Simulation summary

V10Ga6N (P-31m) by r2SCAN -> average V Bader charge 0.82 e, average Ga Bader charge -1.07 e, average N Bader charge -1.76 e
Mg4NiPd (P4/mmm) by r2SCAN -> average Mg Bader charge 1.41 e, average Ni Bader charge -2.91 e, average Pd Bader charge -2.73 e
RaCu3O4 (Cmmm) by r2SCAN+U -> average Ra Bader charge 1.63 e, average Cu Bader charge 1.08 e, average O Bader charge -1.22 e
C10H9BrRu (P21/m) by r2SCAN+rVV10 -> average Ru Bader charge 0.65 e, average C Bader charge -0.14 e, average H Bader charge 0.09 e, average Br Bader charge -0.08 e
hexagonal MnPtGa (P63/mmc) by r2SCAN -> average Mn Bader charge 0.89 e, average Pt Bader charge -1.38 e, average Ga Bader charge 0.50 e
cubic PrCd11 (Pm-3m) by r2SCAN -> average Pr Bader charge 1.44 e, average Cd Bader charge -0.13 e
orthorhombic Yb3Pt2Ga9 (Immm) by r2SCAN -> average Yb Bader charge 1.38 e, average Pt Bader charge -1.27 e, average Ga Bader charge -0.18 e
orthorhombic Ba3Sr6Ir (Cmcm) by r2SCAN -> average Ba Bader charge 0.49 e, average Sr Bader charge 0.24 e, average Ir Bader charge -2.93 e
CaMn2O4 (Pnma) by r2SCAN+U -> average Ca Bader charge 1.57 e, average Mn Bader charge 1.80 e, average O Bader charge -1.29 e
orthorhombic Bi3PtO7 (C2221) by r2SCAN -> average Bi Bader charge 2.03 e, average Pt Bader charge 1.72 e, average O Bader charge -1.11 e
SrTiNiP2 (I-4m2) by r2SCAN -> average Sr Bader charge 1.46 e, average Ti Bader charge 1.48 e, average Ni Bader charge -0.11 e, average P Bader charge -1.42 e
monoclinic MgMn2AsO4 (C2/c) by r2SCAN+U -> average Mg Bader charge 1.76 e, average Mn Bader charge 1.50 e, average As Bader charge 1.02 e, average O Bader charge -1.44 e
orthorhombic LaPd5Sn2 (Immm) by r2SCAN -> average La Bader charge 1.56 e, average Pd Bader charge -0.56 e, average Sn Bader charge 0.62 e
Ba3CdTa2O9 (P-3m1) by r2SCAN -> average Ba Bader charge 1.60 e, average Cd Bader charge 1.35 e, average Ta Bader charge 2.96 e, average O Bader charge -1.34 e
cubic Ca6LaTe8 (Fm-3m) by r2SCAN+rVV10 -> average Ca Bader charge 1.47 e, average La Bader charge 1.70 e, average Te Bader charge -1.32 e
monoclinic NiRh4Ir2Pt2 (C2/m) by r2SCAN -> average Ni Bader charge 0.35 e, average Rh Bader charge 0.07 e, average Ir Bader charge -0.04 e, average Pt Bader charge -0.27 e
UCr2Si2 (I4/mmm) by r2SCAN -> average U Bader charge 1.45 e, average Cr Bader charge 0.43 e, average Si Bader charge -1.15 e
tetragonal TiCuGa2 (P4/mmm) by r2SCAN -> average Ti Bader charge 1.25 e, average Cu Bader charge -0.46 e, average Ga Bader charge -0.40 e
monoclinic KCo2Cr3S8 (C2/m) by r2SCAN -> average K Bader charge 0.84 e, average Co Bader charge 0.80 e, average Cr Bader charge 1.39 e, average S Bader charge -0.83 e
monoclinic CaAu8Ga2 (C2/m) by r2SCAN -> average Ca Bader charge 1.43 e, average Au Bader charge -0.36 e, average Ga Bader charge 0.73 e
tetragonal SrCu4TiO(PO4)4 (P4212) by r2SCAN+U -> average Sr Bader charge 1.76 e, average Cu Bader charge 1.29 e, average Ti Bader charge 2.37 e, average P Bader charge 3.88 e, average O Bader charge -1.46 e
triclinic Ba2PbOsO6 (P-1) by r2SCAN -> average Ba Bader charge 1.60 e, average Pb Bader charge 1.41 e, average Os Bader charge 2.51 e, average O Bader charge -1.19 e
cubic PrRh3C (Pm-3m) by r2SCAN -> average Pr Bader charge 1.56 e, average Rh Bader charge -0.25 e, average C Bader charge -0.81 e
hexagonal Pd2BiSb (P-6m2) by r2SCAN -> average Pd Bader charge -0.41 e, average Bi Bader charge 0.47 e, average Sb Bader charge 0.35 e
Zr2Co (Immm) by r2SCAN -> average Zr Bader charge 0.90 e, average Co Bader charge -1.81 e
triclinic C14H40Si6 (P-1) by r2SCAN+rVV10 -> average Si Bader charge 2.88 e, average C Bader charge -1.08 e, average H Bader charge -0.05 e
tetragonal Nb2Co2Pt (P4/mbm) by r2SCAN -> average Nb Bader charge 1.28 e, average Co Bader charge -0.73 e, average Pt Bader charge -1.10 e
Ag3Zn4 (Immm) by r2SCAN -> average Ag Bader charge -0.30 e, average Zn Bader charge 0.23 e
tetragonal HfVAl6 (P4/mmm) by r2SCAN -> average Hf Bader charge 0.66 e, average V Bader charge 0.06 e, average Al Bader charge -0.12 e
tetragonal Ca2RhIr3Sb4 (P-4m2) by r2SCAN -> average Ca Bader charge 1.46 e, average Rh Bader charge -0.57 e, average Ir Bader charge -1.23 e, average Sb Bader charge 0.34 e
Y3Ir4P4 (Immm) by r2SCAN -> average Y Bader charge 1.82 e, average Ir Bader charge -0.87 e, average P Bader charge -0.49 e
tetragonal RbKIn2Cl8 (I-4) by r2SCAN+rVV10 -> average Rb Bader charge 0.87 e, average K Bader charge 0.88 e, average In Bader charge 1.71 e, average Cl Bader charge -0.65 e